Compound & Theory & Remark & Energy change on adsorbing an isolated atom on the surface (negative if bound) [eV] \\
\hline
single Ni atom adsorbed on the Cu(111) surface at a biaxial tensile strain of 1.5% & RPBE & the same calculation in r2SCAN+rVV10 missed its lab check on metal adatoms & -2.556 \\